Calculated properties

half-Heusler LuPdBi by PET-OMat-S (machine-learned potential) -> volume 25 Å³/atom